Calculated properties

compound & symmetry & functional & remark & top zone-centre optical mode [cm-1] \\
\hline
Rb$_2$MgCl$_2$Br$_2$ & I4/mmm & SevenNet-l3i5 (machine-learned potential) & without LO-TO splitting & 221 \\